According to SevenNet-l3i5 (machine-learned potential), BaIrSiO6 [P312] has a lowest optical phonon at the zone centre (negative if imaginary) of 84.98 cm⁻¹. According to MACE-MPA-0 (machine-learned potential), TaNiCo4 [F-43m, no. 216] has a lowest optical phonon at the zone centre (negative if imaginary) of 83.75 cm⁻¹. According to PET-MAD-S 1.6 (machine-learned potential), In2Ga2Al2SbN5 [C2, no. 5] has a lowest optical phonon at the zone centre (negative if imaginary) of 53.46 cm⁻¹. According to EAM (force field), TiNi3 [Fm-3m, no. 225] has a lowest optical phonon at the zone centre (negative if imaginary) of 197.0 cm⁻¹. According to MACE-MPA-0 (machine-learned potential), Ag7In [Fmmm, no. 69] has a lowest optical phonon at the zone centre (negative if imaginary) of 62.10 cm⁻¹. At the rigid-ion Morse (force field) level, NiGeO3 [Cmcm, no. 63] shows a lowest optical phonon at the zone centre (negative if imaginary) of 40.43 cm⁻¹. At the DFT (LDA) level, Zr2FeN [P63/mmc, no. 194] shows a lowest optical phonon at the zone centre (negative if imaginary) of 53.80 cm⁻¹. According to PET-OMAD-S (machine-learned potential), tetragonal PtS (+1.5% (001) biaxial strain, out-of-plane dimension fixed) has a lowest optical phonon at the zone centre (negative if imaginary) of 99.08 cm⁻¹.